Computed values

With RPA@PBEsol//r²SCAN+rVV10, we obtain for H2S adsorbed on amorphous Si3N4 (NH2: 4.3 nm⁻², NH: 4.3 nm⁻²) (coverage 0.86 × 10¹⁴ cm⁻², molecular state) (remark: not checked against measurements; one small patch, and a learned potential made the glass; the surface is metastable, as it has a lower form) an adsorption energy (negative if bound) of -0.32 eV.
With RPBE//rev-vdW-DF2, we obtain for the overall reaction 2 RuCl4(g) + 14 SiH2I2(g) → Ru2Si3(s) + 7 SiI4(g) + 4 SiCl2(g) + 14 H2(g) (remark: this method missed its lab check, putting depositions too far uphill) a ΔE_el for the reaction of -5.85 eV, a free energy change of the reaction at 200 °C, 1 bar of each gas of -10.17 eV, a free energy change of the reaction at 300 °C, 1 bar of each gas of -10.95 eV and a free energy change of the reaction at 400 °C, 1 bar of each gas of -11.76 eV.